Q: What does PBEsol give for neutral O at an interstitial site in calcium antimonide CaSb3 (C2/m, #12) (32-atom host supercell)?
A: The density of states within about 0.4 eV of the Fermi level is 0.291 states/eV per atom.

Q: What does PBEsol give for Hg at the Au position in intermetallic CaAu2In (Fm-3m, #225) (1 of 16 replaced)?
A: The density of states within about 0.4 eV of the Fermi level is 0.368 states/eV per atom.

Q: What does PBEsol give for intermetallic TiCoNiGa (F-43m, #216)?
A: The density of states within about 0.4 eV of the Fermi level is 0.892 states/eV per atom, the spin polarisation near the Fermi level is -1.77 % and the largest spin moment on one atom is 0.123 μB.

Q: What does optB88-vdW give for NbCo4Cu (F-43m)?
A: The density of states within about 0.4 eV of the Fermi level is 1.300 states/eV per atom, the spin polarisation near the Fermi level is -45.84 % and the largest spin moment on one atom is 0.801 μB.

Task: estimate the HSE06 result for Al at the Zn position (next to 4 Ir and 6 Zn) in intermetallic SrIr5Zn7 (C2, #5) (1 of 14 replaced).
Answer: density of states within about 0.4 eV of the Fermi level 0.378 states/eV per atom

Q: What does TM give for Au at the Pd position in strontium palladium germanide SrPdGe3 (I4mm, #107) (1 of 5 replaced)?
A: The density of states within about 0.4 eV of the Fermi level is 0.323 states/eV per atom.

Q: What does LDA give for the titanium iridium silicide TiIrSi (P31m, #157)?
A: The density of states within about 0.4 eV of the Fermi level is 0.676 states/eV per atom.

Task: estimate the AM05 result for a neutral In antisite on the Au site in intermetallic Ni2AuIn (P4/mmm, #123) (32-atom host supercell) (remark: doubtful: the average over energy may be far from the value at the Fermi level itself, and can even change the other way).
Answer: density of states within about 0.4 eV of the Fermi level 0.461 states/eV per atom

Task: estimate the LDA result for intermetallic RhSn (P-3m1, #164).
Answer: density of states within about 0.4 eV of the Fermi level 0.422 states/eV per atom

Q: What does PBEsol give for a neutral Sn vacancy in silver tin bismuth telluride Ag2SnBiTe4 (P2/m, #10) (32-atom host supercell)?
A: The density of states within about 0.4 eV of the Fermi level is 0.442 states/eV per atom.

Q: What does LDA give for a neutral Pt vacancy in Ca2RhPt3 (R-3m) (24-atom cell)?
A: The density of states within about 0.4 eV of the Fermi level is 0.538 states/eV per atom.

Task: estimate the PBEsol result for intermetallic Ag2Cu3Al8 (Cmmm, #65).
Answer: density of states within about 0.4 eV of the Fermi level 0.254 states/eV per atom

Task: estimate the r²SCAN result for a neutral C vacancy (site 1 of 5) in zirconium tungsten titanium carbide ZrWTi3C5 (R3m, #160) (40-atom host supercell).
Answer: density of states within about 0.4 eV of the Fermi level 0.262 states/eV per atom

Q: What does vdW-DF3-opt1 give for Hf6CO2 (P-31m, #162)?
A: The density of states within about 0.4 eV of the Fermi level is 0.732 states/eV per atom.

Q: What does vdW-DF-cx give for a neutral Sr vacancy in strontium nickel germanide SrNi2Ge (P63/mmc, #194) (32-atom host supercell)?
A: The density of states within about 0.4 eV of the Fermi level is 0.635 states/eV per atom.

Q: What does HSE06 give for Ni at the Pt position (site 5 of 5) in intermetallic WPt12Cu3 (P4/mmm, #123) (dopant: Ni, 8.33%)?
A: The density of states within about 0.4 eV of the Fermi level is 0.495 states/eV per atom, the spin polarisation near the Fermi level is 0.84 %, the net spin moment of the cell is 1.897 μB and the largest spin moment on one atom is 1.355 μB.

Task: estimate the r2SCAN+SOC result for Li substituting for Mg (site 2 of 3) in Ba2Mg4InGa3 (P-4m2) (1 in 16).
Answer: density of states within about 0.4 eV of the Fermi level 0.604 states/eV per atom

Task: estimate the r²SCAN result for Ti4CN3 (P2/c).
Answer: density of states within about 0.4 eV of the Fermi level 0.340 states/eV per atom

Q: What does r²SCAN give for Ge substituting for Bi in Au5CuBi (P4/mmm) (1 in 4)?
A: The density of states within about 0.4 eV of the Fermi level is 0.334 states/eV per atom.

Task: estimate the HSE06 result for a neutral Ga vacancy in intermetallic MgAu8Ga2 (P-1, #2) (33-atom host supercell).
Answer: density of states within about 0.4 eV of the Fermi level 0.214 states/eV per atom

Task: estimate the HSE06 result for a neutral Pd vacancy (site 3 of 5) in intermetallic ZrTi3Pd12 (P4/mmm, #123) (32-atom host supercell).
Answer: density of states within about 0.4 eV of the Fermi level 0.516 states/eV per atom

Task: estimate the GAM result for intermetallic Ba8AuIn2 (C2/m, #12).
Answer: density of states within about 0.4 eV of the Fermi level 1.162 states/eV per atom

Task: estimate the LDA result for Te substituting for Se (site 1 of 3) in Cu3SbSe4 (Pmn21) (1 in 16).
Answer: density of states within about 0.4 eV of the Fermi level 0.406 states/eV per atom

Task: estimate the PBEsol result for the lutetium copper silicide LuCu2Si2 (I4/mmm, #139).
Answer: density of states within about 0.4 eV of the Fermi level 0.216 states/eV per atom